First-principles data

20-µm-thick diamond-cubic carbon drift layer doped at 2×10¹⁵ cm⁻³ by VASP (PBE) => breakdown voltage (BV) 3530 V, drift velocity of electrons at breakdown 1.68 10⁷ cm/s, E<sub>th</sub> for impact ionization by holes 6.28 eV
bismuth scandium oxide BiScO<sub>4</sub> in P2/c, #13, (101) face by band alignment in G0W0 (on r²SCAN's bands) => G0W0 ionization potential of the most stable surface 7.89 eV, depth of the G0W0 quasiparticle conduction band edge below the vacuum level 5.15 eV